Calculated properties

Task: estimate the DFT-r2SCAN result for Mg3AgZn [Cmcm].
Answer: bare plasma frequency ωpl 7.38 eV, Fermi velocity vF (rms) 11.3 ×10⁵ m/s, product of electrical resistivity ρ and carrier mean free path λ 10.6 ×10⁻¹⁶ Ω m², plasma frequency along the direction where it is lowest 7.07 eV, largest principal plasma frequency 7.55 eV and resistivity × MFP along the best axis 10.1 ×10⁻¹⁶ Ω m²

Q: What does DFT-r2SCAN give for Ta2Ni3Si [P63/mmc]?
A: The bare plasma frequency ωpl is 3.34 eV, the Fermi velocity vF (rms) is 3.06 ×10⁵ m/s, the product of electrical resistivity ρ and carrier mean free path λ is 14.5 ×10⁻¹⁶ Ω m², the plasma frequency along the direction where it is lowest is 2.81 eV, the largest principal plasma frequency is 4.20 eV and the resistivity × MFP along the best axis is 9.51 ×10⁻¹⁶ Ω m².